Simulation summary

When an O atom (bonded to 2 In and 1 Ga at 1.97 to 2.08 Å) in a-InGaZnO₄ at a low density of 5.24 g/cm³ (defect-free, quenched sample 6) is calculated with LAK on r2SCAN geometries (remark: such values missed their lab check; a learned potential made the glass), the quadrupole coupling C_Q of ¹⁷O is 4.35 MHz.
When the elementary step Ru(acac)2* → Ru(CH₃C(O)CHC(CH₂)O)(acac)* + H* over Ru(101̄1) (acac: acetylacetonate) is calculated with harmonic transition-state theory on optB88-vdW//rev-vdW-DF2 (remark: the same calculation in rev-vdW-DF2 missed its lab check on barriers), the log10 of the forward rate constant in s⁻¹ (200 °C) is 11.2, the log10 of the forward rate constant in s⁻¹ (300 °C) is 11.3, the log10 of the forward rate constant in s⁻¹ (400 °C) is 11.4 and the log10 of the backward rate constant in s⁻¹ (300 °C, per site at unit coverages) is 5.7.
When an isolated slab with 8 metal-atom layers built from bulk P42/nmc HfO₂ in the (112) orientation (indexed on a 3.6 × 3.6 × 5.2 Å cell, with 5 H2O taken up on each face per 36 Å² cell) is calculated with r2SCAN on r2SCAN+rVV10 geometries (remark: not checked against measurements; the film left that phase as it relaxed, and what it became depends on the search; some molecules are loosely bound and turn easily; sensitive to the arrangement of H), the magnitude of the difference between its faces' vacuum levels is 0.01 eV.
When layered hexagonal (held flat) GaN with Sc on 33.3% of the cation sites (clamped to the wurtzite phase's (0001) plane at -3% biaxial strain, one quasi-random Ga32Sc16N48 cell) is calculated with HSE06 on r2SCAN+rVV10 geometries (remark: not checked against measurements), the energy relative to the wurtzite film is 497.9 meV per formula unit.
When the gas-phase DEA reaction CrO₂F + e⁻ → CrOF + O⁻ is calculated with ωB97M-V//ωB97X-D3(BJ) (remark: not checked against measurements; unsure, as CCSD(T) disagrees), the thermochemical threshold energy at 0 K is 2.77 eV.
We ran DFT-PBEsol on Si migration by the vacancy mechanism in theta-TaN (P-6m2) (path: the lowest for long-range travel within one plane, on Ta's site, paired with a vacancy of Ta) (remark: not checked against measurements) and found that its migration barrier is 3.62 eV, its migration volume (positive if pressure raises the barrier) is 3.6 Å³, its slope of the migration barrier with tensile biaxial strain in the (001) plane is -163 meV/%, its slope of the migration barrier with tensile strain under uniaxial stress along [100] (minimum over orientations) is -95 meV/% and its slope of the migration barrier with tensile strain under uniaxial stress along [100] (maximum over orientations) is 17 meV/%.
When the reaction N-H* + SiH2(NHtBu)2 → N-SiH(NHtBu)2* + H2 (first ligand exchange) on β-Si3N4(0001) with 6.0 NH2 and 6.0 NH per nm² (1.50 nm² cell) is calculated with r2SCAN+rVV10, the highest occupied level of the slab (before the step, relative to vacuum) is -4.24 eV, the lowest unoccupied level of the slab (before the step, relative to vacuum) is -0.54 eV and the change in the cell's outward dipole (at the transition state, from the surface before the step) is -0.26 e Å.
When bis(ethylcyclopentadienyl)ruthenium adsorbed on a full inhibitor layer of (dimethylamino)trimethylsilane (bound by SiMe3(NMe2) → SiC5H14N* + ½ H2; 2.0 per nm²), less one molecule per cell, on clean (110) surface of tungsten (1.48 nm² cell, gas at 10 Pa) is calculated with transition-state theory on r2SCAN+rVV10 (remark: not checked against measurements; with estimated vibrations), the log10 of the equilibrium fractional coverage by the intact molecule, ignoring reactions (250 °C) is 0.0.
When the reaction Si-O + HF → Si-F + H-O of one molecule with one Si-O bond in methylated silica glass (SiCOH) with equal numbers of methyl groups and Si atoms (simulation cell Si₂₂C₂₂O₃₃H₆₆) (at one 1.63 Å bond picked for a low transition state, with the attacked Si bonded to 3 O and 1 C, and the leaving O to 2 Si at an angle of 132° to the bond, in the product) is calculated with r2SCAN+rVV10 (remark: the glass is a bond-switching model), the Bader charge of the attacked Si is 3.16 e, the Bader charge of the leaving O is -1.46 e, the Bader charge of the molecule's F is -0.86 e and the Bader charge of the transferred H is 0.65 e.
We ran r2SCAN on a learned potential's geometries on an extra C atom in amorphous W2N (mean over cells) (remark: a learned potential made the glass; too high, as those sites weren't relaxed in DFT) and found that its median energy of its other sites above the most stable is 3.29 eV.
We ran binary-encounter-Bethe (BEB) theory on Hartree-Fock orbitals with an ωB97M-V threshold on gaseous AlCl(OH) (name: chloro(hydroxo)aluminium) (remark: not checked against measurements) and found that its electron-impact ionization rate coefficient (Maxwellian electrons, kT = 2 eV) is 3.1e-16 m³/s, its electron-impact ionization rate coefficient (Maxwellian electrons, kT = 3 eV) is 2.1e-15 m³/s, its electron-impact ionization rate coefficient (Maxwellian electrons, kT = 5 eV) is 1.2e-14 m³/s and its electron-impact ionization rate coefficient (Maxwellian electrons, kT = 10 eV) is 5.8e-14 m³/s.
We ran CCSD(T)//PBE0-D3(BJ) on the gas-phase reaction Lu(OEt)3 → LuH(OEt)2 + MeCHO (remark: not checked against measurements) and found that its reaction enthalpy at 298 K is 231.0 kJ/mol.